crystal & space group & case & functional & remark & result \\
\hline
NaErS2 & R-3m, #166 & vacancy on the sulfur sublattice & DD-RSH-CAM & further charges may be stable; 4f levels left out & E(+/2+) - E_VBM 2.48 eV; E_CBM - E(+/2+) 1.46 eV; E(0/+) - E_VBM 3.24 eV; E_CBM - E(0/+) 0.70 eV \\
ordered Zr0.5Ti0.5S2 & C2/m, #12 & vacancy on the sulfur sublattice, site 4i at 0.12 0 0.77 & DD-RSH-CAM & further charges may be stable & E(+/2+) - E_VBM 0.81 eV; E_CBM - E(+/2+) 0.39 eV \\
double perovskite Sr2InNbO6 & P21/c, #14 & indium-site tin & r2SCAN with HSE06 band edges & - & E(0/+) - E_VBM 4.47 eV; E_CBM - E(0/+) 0.81 eV \\
Li2W2O7 & P-1, #2 & oxygen-site fluorine, site 2i at 0.08 0.71 0.87 & DFT-HSE06 & - & E(0/+) - E_VBM 3.60 eV; E_CBM - E(0/+) 1.51 eV \\